First-principles data

When one Mo adatom on free-standing monolayer 1T-PtSe2 with one Pt vacancy is calculated with HSE06+rVV10 on r2SCAN+rVV10 geometries (remark: the same calculation in r2SCAN+rVV10 missed its lab check), the E_TS (through-sheet penetration, free atom = 0) is -2.79 eV and the energy of the penetration transition state referenced to the adatom on the pristine sheet is -1.22 eV.
When cyclo[CH(SiH)CHCHCHCH] adsorbed on Ru/Si-terminated CsCl-type RuSi(110) is calculated with RPBE//rev-vdW-DF2 (remark: the same calculation in rev-vdW-DF2 missed its lab check), the formation energy relative to SiH4(g), CH4(g) and H2(g) is 6.27 eV.
When Ta((CH3)3CN)(NH3)(ad) → Ta(NH3)(ad) + (CH3)3CN(ad) (ε-TaN(10-11) slab, N termination) is calculated with optB88-vdW//rev-vdW-DF2 (remark: the same calculation in rev-vdW-DF2 missed its lab check; the saddle has no imaginary mode on a rigid slab), the forward barrier E_a,fwd, referenced to the adsorbed reactant is 0.91 eV.
We ran PBEsol ΔSCF on r2SCAN+rVV10 geometries on a surface Si atom (bonded to 4 Ni and Si, and to Mo of the adsorbate; 0.2 Å below the adsorbate-free surface's top heavy atom) beside reacted MoCl5 (split into Cl4Mo (on Ni and Si) and Cl (on Si)) on clean NiSi(010) (Pnma setting, b the shortest axis) (at a coverage of 0.89/nm²) (remark: its lab check passed, but had no case like this; the thin slab distorts; the surface is metastable, as it has a lower form; other products may be lower) and found that its Si 2p3/2 binding energy (referenced to the Fermi level, calibrated to one measured line) is 99.16 eV and its ΔBE(Si 2p3/2) vs. the substrate peak is -0.61 eV.
When the splitting of a free CaBr2 molecule into neutral CaBr and Br fragments is calculated with r2SCAN-D4//ωB97X-D3(BJ) (remark: not checked against measurements), the bond dissociation energy at 0 K is 4.43 eV.
We ran PBE0-D3(BJ) on gaseous Al(CH3CH(CH2)CH3)Cl2 and found that its aluminum-carbon bond length (central atom to ligand atom) is 1.938 Å, its aluminum-chlorine bond length (central atom to ligand atom) is 2.091 Å, its partial charge on the central Al from intrinsic atomic orbitals is 1.05 e and its q(Al) from Bader analysis, central atom is 2.33 e.
When a short-circuited Al(111)/wurtzite Zn0.67Mg0.33O(0001)/Al(111) capacitor (8 cation planes thick, ordered alloy with zigzag chains of the rarer cation, fcc Al strained to fit the film, single domain, planes counted from the interface that the polarization points away from) is calculated with r2SCAN+rVV10 (remark: not checked against measurements; an electrode reconstructed; an interface reacted), the avg. cation Bader charge, cation plane no. 7 is 1.05 e and the avg. cation Bader charge, cation plane no. 8 is 0.63 e.
When the reaction Hacac* → acac* + H* on Al/Ir-terminated IrAl(110) (Hacac: acetylacetone (enol), acac: acetylacetonate) is calculated with harmonic transition-state theory on RPBE//rev-vdW-DF2 (remark: the reactant is unbound in this method, so this means little), the log10 k_fwd (s⁻¹) at 200 °C is 9.3, the log10 k_fwd (s⁻¹) at 300 °C is 9.9 and the log10 k_fwd (s⁻¹) at 400 °C is 10.3.
When Cu diffusion by exchange with a vacancy in tetragonal WSi2 (tungsten disilicide) (I4/mmm, tetragonal) (on the Si sublattice, in a pair with one Si vacancy) is calculated with RPBE on r2SCAN geometries (remark: not checked against measurements; activation energies built on it missed their lab check), the migration energy in the (001) plane is 0.58 eV, the upper bound on the 3D migration barrier is 1.71 eV and the highest saddle-point energy for solute jumps, relative to the most stable solute–vacancy pair is 0.58 eV.
When an isolated neutral F–Re atom pair (spin-polarized (unrestricted), lowest state found) is calculated with scalar-relativistic r2SCAN, the expectation value of the total spin-squared operator S² at r = 1.1 Å is 0.00, the expectation value of the total spin-squared operator S² at r = 1.2 Å is 0.00, the expectation value of the total spin-squared operator S² at r = 1.3 Å is 0.00, the expectation value of the total spin-squared operator S² at r = 1.4 Å is 2.01, the expectation value of the total spin-squared operator S² at r = 1.5 Å is 6.03 and the expectation value of the total spin-squared operator S² at r = 1.6 Å is 6.03.
We ran ωB97X-D3(BJ) on gaseous InCl2(OtBu)⁻ (doublet, anion of: (tert-butoxo)dichloroindium) and found that its zero-point energy is 3.460 eV.
We ran RPBE//r2SCAN+rVV10 on the etch step *Ti + *OH + HCl(g) → *Ti-Cl + H2O(g) (HCl turning OH into H2O, with its Cl going to Ti; once the site has reacted with 1 HCl) on SrTiO3(001) (tetragonal phase, TiO2 termination, no adsorbates) (1.21 nm^2 surface supercell) (remark: not checked against measurements; a barrierless path may exist; a better way to the gas may need less; the barrier may be largely the molecule's release from another site) and found that its E_a,overall (largest rise from any state to a later one, incl. desorption) is 0.41 eV.
We ran rev-vdW-DF2 on C2H4* → CH2CH* + H* on the Si/Ti-terminated C54-TiSi2(131) surface (lattice parameters a < b < c) (remark: this method missed its lab check; the barrier may be too low, as DFT didn't follow the whole path) and found that its forward barrier E_a,fwd, referenced to the adsorbed reactant is 0.85 eV and its E_TS relative to the gas-phase reactant is -0.50 eV.
We ran HISS on O2 as a molecular interstitial in an amorphous In2O3 matrix (mean over sites beside voids) (remark: a learned potential made the glass; not checked against measurements, and a related check on crystals missed) and found that its (2−/0) level's depth below the conduction band minimum is 0.71 eV, its (−/0) level's depth below the conduction band minimum is 0.86 eV and its (2−/−) level's depth below the conduction band minimum is 0.55 eV.
When the point defect Mn_{Ti} in rutile titanium dioxide (P4_2/mnm, tetragonal) is calculated with DD-RSH-CAM (remark: this charge state isn't settled), the closest manganese–oxygen distance, charge state +3 is 1.84 Å, the displacement of Mn from the lattice site in charge state +3 is 0.08 Å, the closest manganese–oxygen distance, charge state +2 is 1.89 Å, the displacement of Mn from the lattice site in charge state +2 is 0.01 Å, the closest manganese–oxygen distance, charge state 0 is 1.90 Å and the displacement of Mn from the lattice site in charge state 0 is 0.00 Å.
We ran rev-vdW-DF2 with spin-orbit coupling on a parallel bilayer of WS2 in AbA BcB stacking (at -1% biaxial strain, sites lettered from the bottom, anions in capitals) (remark: not checked against measurements) and found that its valence band maximum at the Γ point with respect to the top-surface vacuum level is -5.649 eV, its wavefunction weight on layer 1 from the bottom at the valence band edge E_v is 47 %, its wavefunction weight on layer 2 from the bottom at the valence band edge E_v is 53 %, its CBM energy at 0.53 of the distance from Γ to K, referenced to the top-surface vacuum level is -4.314 eV, its layer-resolved CBM weight (layer 1, numbered bottom to top) is 61 % and its layer-resolved CBM weight (layer 2, numbered bottom to top) is 39 %.